Q: What does PBEsol on r2SCAN+rVV10 geometries give for a slab model of the tetragonal ZrO2 (101) surface (P42/nmc, free-standing, 6 cation layers) (surface co-doped with 1 Ta for Zr and 1 N for O per 45 Å² cell (outermost cation layer), clean, cell for indices 3.6 × 3.6 × 5.2 Å) (remark: the same calculation in r2SCAN+rVV10 missed its lab check)?
A: The segregation energy from the film's middle (negative if favorable) is -0.275 eV per Ta.